Relaxed structures from a DFT study of Zn substituting for Si at the coincidence interface of Si-terminated CoSi2(111) with Ta-terminated WC-type TaN(0001)

They can include metastable forms and reference structures, such as a clean host or a free molecule. Learned potentials proposed many of the starting structures, and made any amorphous part.

A periodic cell (Co35N36Si69Ta48Zn), relaxed in r2SCAN with the first 45 atoms held:
189
Lattice="9.3964 3.255 0 -7.5171 6.51 0 -0.1639 0.9145 26.5371" pbc="T T T"
Si 1.687 0.742 0.128
Si -0.131 4.011 0.103
Si 3.576 4.045 0.129
Si 7.318 3.988 0.099
Si -3.946 4.058 0.101
Si -2.024 7.272 0.135
Si 1.707 7.274 0.096
N 1.868 2.199 21.622
N -0.972 2.737 21.575
N 6.531 3.838 21.599
N 3.727 4.382 21.619
N 0.939 4.903 21.608
N -1.88 5.462 21.583
N -4.708 6.033 21.604
N 5.61 6.568 21.572
N -2.832 8.194 21.626
N 2.803 7.103 21.67
N -0.011 7.632 21.677
N 1.852 9.805 21.669
Ta 0.573 3.221 23.025
Ta 5.259 4.99 23.018
Ta -3.072 6.56 23.031
Ta -2.212 3.837 23.082
Ta 8.086 4.396 23.073
Ta 2.438 5.461 23.113
Ta -0.325 5.97 23.085
Ta -5.94 7.055 23.11
Ta 4.397 7.661 23.074
Ta -1.253 8.77 23.114
Ta 3.425 2.756 23.169
Ta 1.547 8.18 23.328
Si 5.187 3.729 25.204
Si 1.699 3.808 25.207
Si 3.328 7.011 25.234
Si -0.369 7.232 25.238
Si -4.138 7.261 25.209
Si 1.672 10.322 25.232
Si -2.219 3.852 25.54
Co -0.35 2.758 25.626
Co -2.204 6.015 25.647
Co 5.301 6.028 25.629
Co -5.937 5.936 25.697
Co 1.456 6.027 25.702
Co -0.284 9.345 25.703
Co 3.421 2.764 26.134
Si -0.172 1.843 1.575
Si -5.807 5.101 1.585
Si -2.036 5.109 1.58
Si 1.703 5.111 1.587
Si 5.463 5.118 1.574
Si -0.161 8.37 1.588
Si 3.591 1.851 1.791
Co -3.919 4.026 2.343
Co -0.167 4.014 2.348
Co 7.345 4.033 2.343
Co 1.677 0.747 2.381
Co 3.59 4.061 2.38
Co -2.01 7.259 2.386
Co 1.71 7.279 2.35
Si -2.046 2.942 3.146
Si 5.48 2.946 3.149
Si 3.594 6.222 3.145
Si 1.704 2.938 3.163
Si -3.923 6.185 3.159
Si -0.143 6.174 3.163
Si 1.685 9.44 3.163
Si 1.711 0.766 4.688
Si -3.921 4.029 4.661
Si -0.156 4.028 4.67
Si 3.593 4.023 4.685
Si 7.352 4.036 4.664
Si -2.035 7.275 4.692
Si 1.706 7.284 4.672
Co 5.483 2.938 5.431
Co -2.036 2.958 5.439
Co -3.916 6.197 5.447
Co 3.587 6.197 5.424
Co 1.718 2.935 5.455
Co -0.16 6.191 5.46
Co 1.704 9.454 5.455
Si -0.17 1.863 6.216
Si 3.607 1.859 6.218
Si -2.036 5.115 6.244
Si 1.719 5.109 6.22
Si 5.478 5.117 6.179
Si -0.165 8.364 6.232
Si 3.594 8.364 6.18
Si 1.718 2.942 7.747
Si -2.054 2.976 7.735
Si 5.5 2.957 7.721
Si -3.881 6.219 7.733
Si 3.593 6.174 7.718
Si 1.708 9.449 7.747
Si -0.159 6.188 7.759
Co 5.478 5.118 8.438
Co -0.206 1.882 8.54
Co 3.644 1.89 8.536
Co 1.72 5.093 8.534
Co 3.649 8.344 8.464
Co -2.037 5.131 8.585
Co -0.173 8.359 8.551
Si -5.794 7.28 9.099
Si 1.753 7.287 9.223
Si -3.885 4.004 9.338
Si 7.321 4.024 9.33
Si 3.617 4.058 9.346
Si -0.165 4.047 9.357
Si -2.038 7.29 9.366
Si 3.69 8.352 10.718
Si -0.22 1.869 10.788
Si 3.589 1.887 10.787
Si -2.038 5.141 10.844
Si 1.731 5.098 10.791
Zn 5.491 5.135 10.813
Si -0.153 8.374 10.791
Co -5.838 7.308 11.295
Co 1.841 7.319 11.495
Co -0.188 4.118 11.807
Co 7.329 3.863 11.859
Co 3.494 4.072 11.86
Co -2.1 7.235 11.922
Co -3.757 4.077 11.996
Si 0.004 6.378 12.098
Si 1.693 2.81 12.234
Si 5.329 2.955 12.17
Si 3.694 6.281 12.159
Si 1.86 9.518 12.234
Si -1.944 2.745 12.255
Si -4.205 6.269 12.258
Ta 5.321 4.936 14.126
Ta 3.438 2.778 14.297
Ta 8.132 4.354 14.343
Ta 2.448 5.457 14.297
Ta -5.954 7.124 14.281
Ta 4.379 7.674 14.346
Ta 0.542 3.307 14.42
Ta -2.214 3.897 14.435
Ta -3.102 6.561 14.447
Ta 1.543 8.116 14.351
Ta -1.211 8.673 14.366
Ta -0.385 5.975 14.452
N 3.742 4.384 15.734
N 1.867 2.221 15.8
N 6.556 3.843 15.766
N -4.721 6.022 15.824
N 5.597 6.559 15.788
N 2.797 7.074 15.812
N -2.818 8.193 15.841
N 1.868 9.789 15.798
N -0.984 2.743 15.851
N 0.917 4.91 15.87
N -1.913 5.47 15.922
N -0.008 7.623 15.871
Ta 3.43 2.757 17.248
Ta 5.3 4.923 17.212
Ta 0.608 3.288 17.281
Ta -2.223 3.83 17.288
Ta 8.122 4.375 17.259
Ta 2.49 5.463 17.255
Ta -0.328 6.007 17.311
Ta -3.16 6.561 17.296
Ta -5.973 7.094 17.255
Ta 4.355 7.634 17.258
Ta 1.551 8.177 17.28
Ta -1.271 8.728 17.272
N 1.867 2.206 18.717
N -0.964 2.742 18.722
N 6.552 3.841 18.704
N 3.739 4.381 18.702
N 0.93 4.922 18.728
N -1.897 5.466 18.736
N -4.727 6.01 18.719
N 5.606 6.547 18.704
N 2.796 7.094 18.731
N -0.012 7.642 18.745
N -2.838 8.191 18.726
N 1.859 9.8 18.728
Ta 5.298 4.923 20.146
Ta 3.426 2.756 20.182
Ta 0.612 3.291 20.164
Ta -2.214 3.837 20.162
Ta 8.118 4.371 20.172
Ta 2.49 5.469 20.183
Ta -0.321 6.01 20.191
Ta -3.151 6.558 20.17
Ta -5.974 7.093 20.183
Ta 4.359 7.644 20.172
Ta 1.548 8.179 20.231
Ta -1.271 8.721 20.188

A periodic cell (Co35N36Si69Ta48Zn), relaxed in r2SCAN with the first 45 atoms held:
189
Lattice="9.3964 3.255 0 -7.5171 6.51 0 -0.1639 0.9145 26.5371" pbc="T T T"
Si 1.687 0.742 0.128
Si -0.131 4.011 0.103
Si 3.576 4.045 0.129
Si 7.318 3.988 0.099
Si -3.946 4.058 0.101
Si -2.024 7.272 0.135
Si 1.707 7.274 0.096
N 1.868 2.199 21.622
N -0.972 2.737 21.575
N 6.531 3.838 21.599
N 3.727 4.382 21.619
N 0.939 4.903 21.608
N -1.88 5.462 21.583
N -4.708 6.033 21.604
N 5.61 6.568 21.572
N -2.832 8.194 21.626
N 2.803 7.103 21.67
N -0.011 7.632 21.677
N 1.852 9.805 21.669
Ta 0.573 3.221 23.025
Ta 5.259 4.99 23.018
Ta -3.072 6.56 23.031
Ta -2.212 3.837 23.082
Ta 8.086 4.396 23.073
Ta 2.438 5.461 23.113
Ta -0.325 5.97 23.085
Ta -5.94 7.055 23.11
Ta 4.397 7.661 23.074
Ta -1.253 8.77 23.114
Ta 3.425 2.756 23.169
Ta 1.547 8.18 23.328
Si 5.187 3.729 25.204
Si 1.699 3.808 25.207
Si 3.328 7.011 25.234
Si -0.369 7.232 25.238
Si -4.138 7.261 25.209
Si 1.672 10.322 25.232
Si -2.219 3.852 25.54
Co -0.35 2.758 25.626
Co -2.204 6.015 25.647
Co 5.301 6.028 25.629
Co -5.937 5.936 25.697
Co 1.456 6.027 25.702
Co -0.284 9.345 25.703
Co 3.421 2.764 26.134
Si -0.169 1.839 1.576
Si -5.804 5.095 1.586
Si -2.034 5.104 1.583
Si 1.705 5.104 1.589
Si 5.467 5.114 1.576
Si -0.156 8.364 1.59
Si 3.6 1.846 1.793
Co -3.917 4.02 2.348
Co 7.349 4.028 2.346
Co 1.684 0.741 2.378
Co -0.166 4.007 2.352
Co 3.595 4.056 2.382
Co -2.002 7.255 2.391
Co 1.716 7.269 2.354
Si -2.044 2.935 3.158
Si 1.71 2.932 3.159
Si 5.486 2.941 3.161
Si -3.916 6.179 3.161
Si -0.138 6.165 3.172
Si 3.601 6.212 3.16
Si 1.691 9.431 3.155
Si -3.914 4.016 4.67
Si -0.155 4.013 4.676
Si 3.608 4.015 4.69
Si 7.36 4.025 4.67
Si -5.794 7.264 4.684
Si -2.022 7.271 4.699
Si 1.719 7.261 4.676
Co 1.731 2.925 5.444
Co -3.899 6.186 5.449
Co 1.715 9.434 5.439
Co -2.039 2.941 5.46
Co 5.493 2.937 5.45
Co -0.153 6.176 5.473
Co 3.604 6.18 5.451
Si -0.157 1.845 6.195
Si 3.616 1.848 6.218
Si 1.728 5.09 6.23
Si 5.489 5.104 6.241
Si -0.152 8.352 6.232
Si 3.608 8.355 6.176
Si -2.028 5.098 6.259
Si 1.745 2.923 7.736
Si 5.52 2.947 7.738
Si 3.61 6.141 7.745
Si -3.864 6.202 7.739
Si 1.733 9.42 7.729
Si -2.044 2.941 7.758
Si -0.153 6.168 7.772
Co -0.159 1.844 8.461
Co 3.668 1.876 8.534
Co 1.725 5.071 8.547
Co 3.665 8.317 8.456
Co -2.026 5.101 8.605
Co 5.486 5.088 8.576
Co -0.156 8.348 8.551
Si -5.772 7.256 9.116
Si 1.765 7.269 9.215
Si -3.874 3.99 9.349
Si 7.37 4.01 9.324
Si -0.156 4.013 9.367
Si 3.598 4.022 9.352
Si -2.018 7.263 9.371
Si 3.705 8.327 10.705
Si 3.61 1.839 10.779
Zn -0.213 1.893 10.821
Si 1.708 5.108 10.802
Si 5.485 5.061 10.84
Si -0.163 8.384 10.787
Si -2.009 5.108 10.879
Co -5.738 7.233 11.323
Co 1.836 7.349 11.478
Co -3.788 3.913 11.841
Co 3.523 4.08 11.806
Co 7.208 3.86 11.877
Co -2.081 7.205 11.91
Co -0.143 4.214 11.964
Si 3.649 6.264 12.147
Si 0.022 6.442 12.134
Si -1.933 2.752 12.239
Si 1.713 2.777 12.231
Si 5.285 2.903 12.201
Si 1.844 9.542 12.223
Si -4.119 6.128 12.254
Ta 5.318 4.946 14.129
Ta 3.43 2.793 14.304
Ta 8.129 4.358 14.326
Ta 2.436 5.453 14.284
Ta -5.946 7.114 14.269
Ta 4.388 7.664 14.326
Ta 1.543 8.119 14.341
Ta 0.538 3.303 14.415
Ta -2.221 3.906 14.414
Ta -1.214 8.682 14.374
Ta -0.404 5.979 14.462
Ta -3.106 6.59 14.468
N 3.735 4.391 15.737
N 1.867 2.22 15.797
N -0.99 2.748 15.847
N 6.559 3.852 15.763
N -4.723 6.021 15.818
N 5.594 6.561 15.784
N 2.799 7.075 15.799
N 1.868 9.792 15.786
N 0.91 4.911 15.864
N -1.92 5.477 15.921
N -0.009 7.629 15.869
N -2.822 8.209 15.851
Ta 5.298 4.928 17.212
Ta 2.487 5.466 17.25
Ta 3.427 2.762 17.25
Ta 0.605 3.291 17.277
Ta -2.225 3.834 17.283
Ta 8.121 4.379 17.253
Ta -0.33 6.011 17.311
Ta -3.162 6.564 17.301
Ta -5.975 7.095 17.25
Ta 4.353 7.636 17.252
Ta 1.551 8.179 17.275
Ta -1.271 8.733 17.274
N 1.865 2.208 18.715
N -0.966 2.745 18.718
N 6.552 3.844 18.702
N 3.737 4.385 18.701
N 0.929 4.924 18.725
N -1.899 5.467 18.735
N -4.729 6.011 18.717
N 5.605 6.55 18.702
N 2.795 7.096 18.727
N -0.012 7.644 18.743
N -2.839 8.195 18.728
N 1.858 9.802 18.724
Ta 5.298 4.924 20.145
Ta 3.425 2.757 20.182
Ta 0.611 3.292 20.163
Ta -2.215 3.838 20.161
Ta 8.117 4.372 20.17
Ta 2.489 5.47 20.181
Ta -0.322 6.011 20.19
Ta -3.152 6.559 20.171
Ta -5.975 7.094 20.182
Ta 4.358 7.645 20.171
Ta 1.548 8.18 20.229
Ta -1.271 8.723 20.188

A periodic cell (Co35N36Si69Ta48Zn), relaxed in r2SCAN with the first 45 atoms held:
189
Lattice="9.3964 3.255 0 -7.5171 6.51 0 -0.1639 0.9145 26.5371" pbc="T T T"
Si 1.687 0.742 0.128
Si -0.131 4.011 0.103
Si 3.576 4.045 0.129
Si 7.318 3.988 0.099
Si -3.946 4.058 0.101
Si -2.024 7.272 0.135
Si 1.707 7.274 0.096
N 1.868 2.199 21.622
N -0.972 2.737 21.575
N 6.531 3.838 21.599
N 3.727 4.382 21.619
N 0.939 4.903 21.608
N -1.88 5.462 21.583
N -4.708 6.033 21.604
N 5.61 6.568 21.572
N -2.832 8.194 21.626
N 2.803 7.103 21.67
N -0.011 7.632 21.677
N 1.852 9.805 21.669
Ta 0.573 3.221 23.025
Ta 5.259 4.99 23.018
Ta -3.072 6.56 23.031
Ta -2.212 3.837 23.082
Ta 8.086 4.396 23.073
Ta 2.438 5.461 23.113
Ta -0.325 5.97 23.085
Ta -5.94 7.055 23.11
Ta 4.397 7.661 23.074
Ta -1.253 8.77 23.114
Ta 3.425 2.756 23.169
Ta 1.547 8.18 23.328
Si 5.187 3.729 25.204
Si 1.699 3.808 25.207
Si 3.328 7.011 25.234
Si -0.369 7.232 25.238
Si -4.138 7.261 25.209
Si 1.672 10.322 25.232
Si -2.219 3.852 25.54
Co -0.35 2.758 25.626
Co -2.204 6.015 25.647
Co 5.301 6.028 25.629
Co -5.937 5.936 25.697
Co 1.456 6.027 25.702
Co -0.284 9.345 25.703
Co 3.421 2.764 26.134
Si -0.168 1.84 1.575
Si -5.8 5.097 1.586
Si -2.033 5.105 1.582
Si 1.706 5.107 1.589
Si 5.468 5.115 1.577
Si -0.155 8.366 1.588
Si 3.6 1.85 1.792
Co -3.914 4.022 2.349
Co 7.35 4.029 2.344
Co 1.686 0.745 2.379
Co -0.165 4.007 2.35
Co 3.594 4.059 2.384
Co -2.002 7.256 2.388
Co 1.719 7.274 2.353
Si -2.042 2.936 3.161
Si 1.711 2.934 3.167
Si 5.485 2.944 3.152
Si -3.914 6.181 3.162
Si -0.135 6.167 3.157
Si 3.603 6.216 3.161
Si 1.694 9.436 3.153
Si -3.909 4.018 4.672
Si -0.154 4.008 4.674
Si 3.601 4.023 4.692
Si 7.363 4.03 4.666
Si -5.784 7.273 4.686
Si -2.022 7.274 4.693
Si 1.726 7.272 4.675
Co 5.487 2.944 5.436
Co -0.146 6.173 5.448
Co 1.728 9.454 5.436
Co -2.034 2.94 5.465
Co 1.727 2.929 5.459
Co -3.895 6.19 5.452
Co 3.608 6.187 5.454
Si -0.156 1.852 6.227
Si 3.617 1.854 6.219
Si -2.019 5.1 6.249
Si 1.732 5.099 6.231
Si 5.488 5.107 6.239
Si -0.147 8.357 6.177
Si 3.611 8.362 6.183
Si 5.516 2.953 7.725
Si -3.856 6.205 7.739
Si -0.135 6.168 7.748
Si 1.745 9.439 7.732
Si -2.045 2.948 7.764
Si 1.734 2.933 7.753
Si 3.614 6.161 7.753
Co -0.136 8.346 8.425
Co 3.66 1.873 8.537
Co 1.736 5.088 8.55
Co 3.674 8.335 8.469
Co -0.182 1.868 8.555
Co -2.012 5.108 8.59
Co 5.49 5.095 8.571
Si -5.77 7.268 9.113
Si 3.609 4.018 9.347
Si 7.367 3.971 9.334
Si -1.998 7.28 9.324
Si 1.763 7.285 9.27
Si -3.864 4.008 9.353
Si -0.142 4.039 9.371
Si 3.691 8.346 10.713
Si 3.62 1.823 10.796
Si -0.193 1.872 10.802
Si 1.755 5.111 10.806
Si 5.517 5.087 10.826
Zn -0.184 8.362 10.777
Si -2.006 5.154 10.86
Co -5.824 7.289 11.314
Co 1.931 7.293 11.595
Co -3.768 3.961 11.843
Co 3.574 4.05 11.786
Co -0.136 4.149 11.84
Co 7.284 3.981 11.852
Co -2.145 7.17 12.023
Si 0.022 6.421 12.118
Si 1.729 2.81 12.231
Si 5.365 2.907 12.167
Si 3.719 6.217 12.152
Si 1.827 9.53 12.229
Si -1.903 2.802 12.252
Si -4.188 6.174 12.271
Ta 5.32 4.939 14.136
Ta 3.445 2.784 14.291
Ta 8.131 4.367 14.339
Ta 2.436 5.446 14.281
Ta -5.957 7.122 14.273
Ta 4.372 7.667 14.314
Ta 1.534 8.116 14.34
Ta 0.541 3.309 14.413
Ta -2.225 3.904 14.429
Ta -1.206 8.678 14.369
Ta -0.399 5.973 14.461
Ta -3.113 6.578 14.471
N 3.74 4.387 15.733
N 1.867 2.222 15.792
N -0.989 2.75 15.849
N 6.556 3.849 15.767
N -4.731 6.018 15.818
N 5.591 6.563 15.785
N 2.792 7.074 15.798
N -2.822 8.201 15.844
N 1.865 9.793 15.791
N 0.913 4.911 15.866
N -1.92 5.478 15.927
N -0.011 7.624 15.871
Ta 3.427 2.76 17.247
Ta 5.297 4.927 17.212
Ta 2.487 5.465 17.249
Ta 0.606 3.29 17.278
Ta -2.225 3.834 17.287
Ta 8.12 4.378 17.256
Ta -0.33 6.009 17.312
Ta -3.164 6.563 17.301
Ta -5.977 7.095 17.25
Ta 4.351 7.635 17.25
Ta 1.549 8.178 17.275
Ta -1.272 8.731 17.273
N 1.865 2.207 18.715
N -0.965 2.745 18.72
N 6.551 3.843 18.703
N 3.736 4.383 18.701
N 0.929 4.923 18.726
N -1.899 5.466 18.737
N -4.731 6.011 18.718
N 5.604 6.549 18.703
N 2.795 7.095 18.727
N -0.013 7.643 18.744
N -2.84 8.194 18.727
N 1.858 9.802 18.725
Ta 5.297 4.924 20.145
Ta 3.425 2.757 20.181
Ta 0.611 3.291 20.163
Ta -2.215 3.837 20.162
Ta 8.117 4.372 20.17
Ta 2.489 5.47 20.181
Ta -0.322 6.01 20.191
Ta -3.152 6.559 20.171
Ta -5.976 7.094 20.182
Ta 4.358 7.644 20.17
Ta 1.547 8.18 20.229
Ta -1.272 8.722 20.188

A periodic cell (Co35N36Si69Ta48Zn), relaxed in r2SCAN with the first 45 atoms held:
189
Lattice="9.3964 3.255 0 -7.5171 6.51 0 -0.1639 0.9145 26.5371" pbc="T T T"
Si 1.687 0.742 0.128
Si -0.131 4.011 0.103
Si 3.576 4.045 0.129
Si 7.318 3.988 0.099
Si -3.946 4.058 0.101
Si -2.024 7.272 0.135
Si 1.707 7.274 0.096
N 1.868 2.199 21.622
N -0.972 2.737 21.575
N 6.531 3.838 21.599
N 3.727 4.382 21.619
N 0.939 4.903 21.608
N -1.88 5.462 21.583
N -4.708 6.033 21.604
N 5.61 6.568 21.572
N -2.832 8.194 21.626
N 2.803 7.103 21.67
N -0.011 7.632 21.677
N 1.852 9.805 21.669
Ta 0.573 3.221 23.025
Ta 5.259 4.99 23.018
Ta -3.072 6.56 23.031
Ta -2.212 3.837 23.082
Ta 8.086 4.396 23.073
Ta 2.438 5.461 23.113
Ta -0.325 5.97 23.085
Ta -5.94 7.055 23.11
Ta 4.397 7.661 23.074
Ta -1.253 8.77 23.114
Ta 3.425 2.756 23.169
Ta 1.547 8.18 23.328
Si 5.187 3.729 25.204
Si 1.699 3.808 25.207
Si 3.328 7.011 25.234
Si -0.369 7.232 25.238
Si -4.138 7.261 25.209
Si 1.672 10.322 25.232
Si -2.219 3.852 25.54
Co -0.35 2.758 25.626
Co -2.204 6.015 25.647
Co 5.301 6.028 25.629
Co -5.937 5.936 25.697
Co 1.456 6.027 25.702
Co -0.284 9.345 25.703
Co 3.421 2.764 26.134
Si -0.179 1.842 1.575
Si -5.813 5.097 1.585
Si -2.044 5.108 1.581
Si 1.696 5.108 1.589
Si 5.457 5.115 1.575
Si -0.165 8.369 1.589
Si 3.584 1.85 1.791
Co -3.927 4.021 2.345
Co -0.179 4.012 2.349
Co 7.339 4.032 2.346
Co 1.67 0.743 2.377
Co 3.582 4.058 2.381
Co -2.016 7.26 2.387
Co 1.705 7.275 2.354
Si -2.057 2.939 3.16
Si 1.693 2.936 3.155
Si 5.472 2.947 3.154
Si -3.929 6.181 3.151
Si -0.152 6.172 3.166
Si 3.587 6.217 3.157
Si 1.677 9.436 3.163
Si 1.695 0.76 4.68
Si -3.935 4.016 4.665
Si -0.184 4.024 4.672
Si 3.577 4.023 4.687
Si 7.34 4.035 4.669
Si -2.046 7.28 4.692
Si 1.696 7.274 4.677
Co 1.691 2.933 5.438
Co 5.469 2.95 5.441
Co -3.925 6.187 5.43
Co 3.579 6.188 5.447
Co -2.059 2.947 5.465
Co -0.178 6.189 5.466
Co 1.689 9.447 5.453
Si -0.187 1.853 6.22
Si 3.583 1.855 6.175
Si -2.056 5.11 6.249
Si 1.699 5.1 6.218
Si 5.462 5.114 6.237
Si -0.182 8.364 6.23
Si 3.585 8.362 6.174
Si 1.677 2.932 7.73
Si 5.47 2.965 7.73
Si -3.906 6.2 7.716
Si 3.573 6.152 7.74
Si 1.691 9.443 7.743
Si -2.086 2.962 7.761
Si -0.188 6.187 7.764
Co 3.599 1.874 8.428
Co -0.229 1.87 8.548
Co 1.689 5.079 8.53
Co 3.631 8.328 8.455
Co -0.202 8.363 8.547
Co -2.062 5.122 8.596
Co 5.449 5.115 8.572
Si -5.799 7.273 9.111
Si 1.721 7.277 9.194
Si 3.57 4.017 9.343
Si 7.309 4.013 9.325
Si -2.083 7.295 9.346
Si -3.908 4.017 9.356
Si -0.19 4.04 9.36
Si 3.648 8.34 10.7
Si -0.25 1.884 10.793
Zn 3.589 1.858 10.792
Si 1.706 5.102 10.785
Si 5.42 5.118 10.84
Si -0.229 8.372 10.799
Si -2.056 5.145 10.863
Co -5.952 7.241 11.317
Co 1.769 7.343 11.44
Co 7.205 3.924 11.771
Co -0.191 4.113 11.815
Co -3.822 3.981 11.875
Co 3.515 4.171 11.868
Co -2.083 7.174 12.03
Si -0.014 6.368 12.094
Si -1.979 2.771 12.237
Si 1.7 2.789 12.218
Si 5.281 2.922 12.17
Si 3.598 6.339 12.19
Si 1.728 9.509 12.239
Si -4.236 6.213 12.259
Ta 5.33 4.942 14.137
Ta 3.439 2.784 14.281
Ta 8.123 4.359 14.334
Ta 2.46 5.451 14.324
Ta -5.966 7.118 14.265
Ta 0.55 3.308 14.413
Ta -2.208 3.901 14.419
Ta -3.1 6.574 14.447
Ta 4.397 7.67 14.351
Ta 1.558 8.105 14.363
Ta -1.202 8.683 14.363
Ta -0.376 5.977 14.454
N 3.747 4.381 15.741
N 1.869 2.219 15.79
N -0.981 2.745 15.846
N 6.56 3.846 15.77
N -4.719 6.024 15.821
N 5.605 6.559 15.792
N 2.811 7.073 15.82
N -2.814 8.198 15.837
N 1.868 9.792 15.792
N 0.923 4.908 15.873
N -1.909 5.478 15.918
N -0.003 7.627 15.869
Ta 3.433 2.758 17.244
Ta 5.304 4.924 17.216
Ta 0.611 3.289 17.278
Ta -2.218 3.833 17.284
Ta 8.125 4.377 17.256
Ta 2.494 5.463 17.261
Ta -0.324 6.008 17.31
Ta -3.157 6.563 17.294
Ta -5.971 7.095 17.25
Ta 4.36 7.636 17.261
Ta 1.554 8.178 17.282
Ta -1.267 8.729 17.271
N 1.869 2.206 18.714
N -0.962 2.744 18.719
N 6.555 3.842 18.704
N 3.741 4.381 18.704
N 0.932 4.922 18.728
N -1.895 5.467 18.734
N -4.725 6.012 18.718
N 5.611 6.548 18.705
N 2.799 7.095 18.733
N -0.01 7.643 18.745
N -2.836 8.193 18.725
N 1.861 9.802 18.727
Ta 5.3 4.923 20.146
Ta 3.427 2.756 20.181
Ta 0.613 3.291 20.163
Ta -2.213 3.837 20.161
Ta 8.119 4.372 20.171
Ta 2.491 5.469 20.184
Ta -0.32 6.01 20.191
Ta -3.15 6.559 20.169
Ta -5.973 7.094 20.182
Ta 4.361 7.645 20.173
Ta 1.549 8.18 20.231
Ta -1.27 8.722 20.188

A periodic cell (Co35N36Si69Ta48Zn), relaxed in r2SCAN with the first 45 atoms held:
189
Lattice="9.3964 3.255 0 -7.5171 6.51 0 -0.1639 0.9145 26.5371" pbc="T T T"
Si 1.687 0.742 0.128
Si -0.131 4.011 0.103
Si 3.576 4.045 0.129
Si 7.318 3.988 0.099
Si -3.946 4.058 0.101
Si -2.024 7.272 0.135
Si 1.707 7.274 0.096
N 1.868 2.199 21.622
N -0.972 2.737 21.575
N 6.531 3.838 21.599
N 3.727 4.382 21.619
N 0.939 4.903 21.608
N -1.88 5.462 21.583
N -4.708 6.033 21.604
N 5.61 6.568 21.572
N -2.832 8.194 21.626
N 2.803 7.103 21.67
N -0.011 7.632 21.677
N 1.852 9.805 21.669
Ta 0.573 3.221 23.025
Ta 5.259 4.99 23.018
Ta -3.072 6.56 23.031
Ta -2.212 3.837 23.082
Ta 8.086 4.396 23.073
Ta 2.438 5.461 23.113
Ta -0.325 5.97 23.085
Ta -5.94 7.055 23.11
Ta 4.397 7.661 23.074
Ta -1.253 8.77 23.114
Ta 3.425 2.756 23.169
Ta 1.547 8.18 23.328
Si 5.187 3.729 25.204
Si 1.699 3.808 25.207
Si 3.328 7.011 25.234
Si -0.369 7.232 25.238
Si -4.138 7.261 25.209
Si 1.672 10.322 25.232
Si -2.219 3.852 25.54
Co -0.35 2.758 25.626
Co -2.204 6.015 25.647
Co 5.301 6.028 25.629
Co -5.937 5.936 25.697
Co 1.456 6.027 25.702
Co -0.284 9.345 25.703
Co 3.421 2.764 26.134
Si -0.198 1.813 1.576
Si -2.061 5.082 1.583
Si 1.682 5.08 1.591
Si 5.442 5.089 1.579
Si -0.184 8.34 1.593
Si 3.567 8.327 1.587
Si 3.557 1.811 1.794
Co -3.946 3.993 2.348
Co 7.316 3.997 2.349
Co 1.643 0.709 2.386
Co -0.197 3.98 2.35
Co 3.565 4.024 2.382
Co -2.042 7.227 2.393
Co 1.684 7.242 2.355
Si -2.079 2.901 3.156
Si 1.671 2.897 3.158
Si 5.446 2.906 3.166
Si -3.96 6.144 3.17
Si -0.177 6.135 3.158
Si 3.565 6.181 3.153
Si 1.65 9.396 3.173
Si -3.977 3.958 4.671
Si -0.225 3.951 4.675
Si 3.541 3.951 4.693
Si 7.294 3.96 4.674
Si -5.871 7.195 4.691
Si -2.106 7.207 4.702
Si 1.653 7.21 4.68
Co 1.654 2.853 5.442
Co 3.54 6.123 5.44
Co -2.109 2.871 5.456
Co 5.425 2.865 5.459
Co -3.989 6.117 5.464
Co -0.232 6.118 5.451
Co 1.638 9.371 5.467
Si -0.234 1.777 6.219
Si 3.536 1.778 6.218
Si -2.111 5.032 6.245
Si 1.653 5.029 6.189
Si 5.41 5.032 6.234
Si 3.525 8.281 6.222
Si -0.232 8.277 6.253
Si 1.622 2.83 7.734
Si -0.264 6.087 7.749
Si 3.511 6.059 7.734
Si -2.154 2.848 7.753
Si 5.415 2.839 7.753
Si -4 6.084 7.757
Si 1.619 9.332 7.759
Co 1.617 4.995 8.445
Co -0.297 1.755 8.541
Co 3.538 1.766 8.527
Co 3.503 8.213 8.539
Co -2.136 4.995 8.582
Co 5.38 4.993 8.562
Co -0.25 8.243 8.584
Si -5.889 7.171 9.127
Si -4.019 3.899 9.329
Si -0.252 3.915 9.325
Si 3.472 3.919 9.336
Si 7.247 3.897 9.34
Si 1.622 7.13 9.321
Si -2.136 7.166 9.343
Si -0.289 1.739 10.795
Si 3.506 1.729 10.78
Si -2.193 4.938 10.839
Zn 1.631 4.929 10.811
Si 5.349 4.941 10.815
Si -0.238 8.24 10.834
Si 3.465 8.204 10.797
Co -5.908 7.143 11.327
Co -3.991 3.848 11.765
Co 7.174 3.798 11.8
Co -2.12 7.083 11.799
Co 3.517 3.911 11.857
Si -0.226 6.003 11.889
Co -0.345 3.807 11.964
Co 1.6 7.221 11.957
Si -2.188 2.655 12.188
Si 5.253 2.768 12.205
Si -4.194 6.072 12.243
Si 3.538 6.1 12.17
Si 1.669 2.641 12.262
Si 1.723 9.469 12.273
Ta 5.33 4.946 14.122
Ta 3.447 2.791 14.329
Ta 8.141 4.402 14.315
Ta 2.449 5.45 14.35
Ta -5.94 7.126 14.268
Ta 4.392 7.663 14.302
Ta 0.573 3.347 14.419
Ta -2.204 3.933 14.365
Ta -0.319 6.03 14.361
Ta -3.076 6.617 14.423
Ta 1.572 8.153 14.428
Ta -1.193 8.714 14.387
N 1.878 2.23 15.803
N -0.967 2.779 15.833
N 6.582 3.867 15.769
N 3.76 4.396 15.761
N -4.7 6.032 15.795
N 5.619 6.573 15.754
N 2.822 7.091 15.83
N -2.804 8.221 15.845
N 1.878 9.829 15.804
N 0.926 4.94 15.87
N -1.883 5.498 15.87
N 0.012 7.647 15.884
Ta 5.317 4.941 17.211
Ta 4.374 7.65 17.247
Ta 3.442 2.77 17.257
Ta 0.619 3.306 17.277
Ta -2.208 3.851 17.26
Ta 8.135 4.399 17.252
Ta 2.505 5.48 17.267
Ta -0.318 6.025 17.294
Ta -3.143 6.572 17.279
Ta -5.958 7.109 17.25
Ta 1.566 8.195 17.295
Ta -1.257 8.743 17.278
N 1.874 2.216 18.717
N -0.957 2.757 18.713
N 6.563 3.855 18.703
N 3.75 4.392 18.705
N 0.935 4.934 18.726
N -1.887 5.476 18.722
N -4.715 6.02 18.711
N 5.62 6.561 18.695
N 2.809 7.106 18.734
N -0.004 7.65 18.745
N -2.828 8.199 18.726
N 1.869 9.816 18.729
Ta 5.305 4.93 20.145
Ta 3.431 2.761 20.183
Ta 0.615 3.297 20.162
Ta -2.209 3.843 20.154
Ta 8.123 4.379 20.169
Ta 2.494 5.475 20.185
Ta -0.318 6.015 20.187
Ta -3.146 6.562 20.165
Ta -5.968 7.099 20.181
Ta 4.366 7.65 20.169
Ta 1.553 8.185 20.233
Ta -1.266 8.727 20.188
